DFT results

LiAgB2S4 (space group I-4) by HSE06+BSE => n at 589 nm including e–h interaction 2.664
CuCdVO4 (space group No. 63) by r²SCAN+D3(BJ) => ΔEf -1.78 eV atom⁻¹
ordered Sn0.75Ge0.25O2 (space group No. 47) by HSE06 => theoretical smallest valence-to-conduction band gap at the same k-point 2.782 eV
BaPbW2O6 (space group No. 225) by PET-OMAD-S (machine-learned potential) => Voigt–Reuss–Hill shear modulus 63.72 GPa, E_VRH 172.9 GPa, max. Γ phonon freq. (computed cell) 670.8 1/cm, Hill-averaged Poisson ratio 0.357, longitudinal wave velocity of the polycrystalline aggregate 5.241 km s⁻¹, transverse sound velocity vt of the polycrystalline aggregate 2.474 km s⁻¹
ZrRhPdAu (space group No. 47) by r²SCAN+SOC => DOS within ~0.2 eV of EF 0.188 states/eV per atom, mean Fermi velocity ⟨vF⟩ 3.668 10⁵ m/s
CuNb2Sb3 (space group No. 115) by HSE06 => elastic constant C33 253.4 GPa, elastic constant C44 89.93 GPa, Hill-averaged Poisson ratio 0.237, longitudinal wave velocity of the polycrystalline aggregate 5.335 km s⁻¹, transverse sound velocity vt of the polycrystalline aggregate 3.131 km s⁻¹, Debye temperature from elastic constants 383.6 K
PdZr2 (space group No. 140) by PBEsol => elastic constant C33 211.9 GPa, elastic constant C44 18.64 GPa, Hill-averaged Poisson ratio 0.435, longitudinal wave velocity of the polycrystalline aggregate 4.415 km s⁻¹, transverse sound velocity vt of the polycrystalline aggregate 1.492 km s⁻¹, Debye temperature from elastic constants 187.6 K
MgCd2SeTe2 (space group No. 8) by r2SCAN => ΔEf -0.80 eV atom⁻¹
SrMg2PAs (space group I4mm) by LDA => volume 22.1 Å³ per atom
WMoRu3Ag3 (space group No. 38) by PBEsol (remark: without LO-TO splitting) => highest-frequency Γ mode without LO–TO splitting 234 1/cm
Zn4SSe2Te (space group I-42m), -3% uniaxial strain along [001] by PBEsol => strain energy 3.008 meV atom⁻¹, uniaxial stress (tension positive) -1.358 GPa
Al6P2AsSb3 (space group No. 156), biaxial ε∥ = -1.5%, (11-20) plane by HISS => theoretical E_gap 1.02 eV